Simulation summary

| Crystal | Symmetry | System | Theory | Surface energy γ [J m-2] |
|---|---|---|---|---|
| trigonal C1 N2 Ta6 | P-31m, trigonal | (0001) slab, outermost layer a half layer of N, subsurface 3 Ta | r²SCAN | 2.93 |